Computed values

[r2SCAN meta-GGA] O at the asymmetric 52.2° grain boundary (3 -4 0)/(2 -11 10) (Σ75) in fcc Ir, lowest-energy decoration found, 1.8 solute atoms per nm² (remark: not checked against measurements; the solute changed the boundary's structure): segregation energy from its most stable site in bulk Ir, mean per solute atom (negative if bound) = -2.11 eV